{"formula": "La7Bi3N2", "sg": "Cmmm", "case": "(010) surface, 12.7 Å film", "xc": "HISS", "density of states within about 0.2 eV of the Fermi energy [states/eV per atom]": 0.619}
{"formula": "Al3Cu2Ag3", "sg": "R3m", "xc": "DFT (LDA)", "density of states within about 0.2 eV of the Fermi energy [states/eV per atom]": 0.283}
{"formula": "Rh4VMg3", "sg": "P4/mmm", "xc": "DFT (LDA)", "density of states within about 0.2 eV of the Fermi energy [states/eV per atom]": 0.653, "largest local spin magnetic moment μ_spin [Bohr magnetons]": 0.000}
{"formula": "SrBa3", "sg": "C2/m", "xc": "DFT-PBEsol", "remark": "doubtful: it relaxed to a cell whose proportions differ from the given one's by over 8%", "density of states within about 0.2 eV of the Fermi energy [states/eV per atom]": 1.676}
{"formula": "Zr3HfN4", "sg": "P4/mmm", "case": "(110) surface, 4.5 Å film", "xc": "hybrid DFT (HSE06)", "remark": "doubtful", "density of states within about 0.2 eV of the Fermi energy [states/eV per atom]": 0.322}
{"formula": "alpha-Sr2VO4", "sg": "I4/mmm", "case": "(100) surface, 9.4 Å film", "xc": "hybrid DFT (HSE06)", "density of states within about 0.2 eV of the Fermi energy [states/eV per atom]": 0.040, "spin polarisation of the electronic states near the Fermi level [%]": 100, "largest local spin magnetic moment μ_spin [Bohr magnetons]": 1.022}
{"formula": "Pd2NpGe2", "sg": "I4/mmm", "case": "(100) surface, 8.2 Å film", "xc": "DFT (LDA)", "density of states within about 0.2 eV of the Fermi energy [states/eV per atom]": 2.462, "spin polarisation of the electronic states near the Fermi level [%]": 74.19, "largest local spin magnetic moment μ_spin [Bohr magnetons]": 3.826}
{"formula": "CaZnIn", "sg": "P-62m", "case": "(10-10) surface, 6.3 Å film", "xc": "r2SCAN+rVV10", "remark": "doubtful", "density of states within about 0.2 eV of the Fermi energy [states/eV per atom]": 0.793}
{"formula": "AlRu3Ta2", "sg": "P4/mmm", "xc": "DFT-PBEsol", "density of states within about 0.2 eV of the Fermi energy [states/eV per atom]": 0.776, "VRH shear modulus G [GPa]": 88.80, "Young's modulus E in the Hill approximation [GPa]": 238.7, "elastic modulus C11 [GPa]": 326.3, "elastic modulus C12 [GPa]": 224.1, "elastic modulus C13 [GPa]": 205.7}
{"formula": "NiTiHfSi3", "sg": "Amm2", "case": "(010) surface, 3.7 Å film", "xc": "DFT (r2SCAN)", "density of states within about 0.2 eV of the Fermi energy [states/eV per atom]": 0.428, "spin polarisation of the electronic states near the Fermi level [%]": -1.29, "largest local spin magnetic moment μ_spin [Bohr magnetons]": 1.104}
{"formula": "TaNiTe2", "sg": "Pmna", "case": "sheet, 2 layers", "xc": "r2SCAN+D3(BJ)", "density of states within about 0.2 eV of the Fermi energy [states/eV per atom]": 0.462}
{"formula": "Ir3Sc4", "sg": "R-3m", "case": "(0001) surface, 7.3 Å film", "xc": "mBEEF", "density of states within about 0.2 eV of the Fermi energy [states/eV per atom]": 0.602}